Calculated properties

* tetragonal calcium nickel silver germanide CaNiAgGe [P4/nmm]: r2SCAN meta-GGA interband part of Im ε(ω) at a photon energy of 3 eV 6.1, interband part of Im ε(ω) at a photon energy of 5 eV 4.7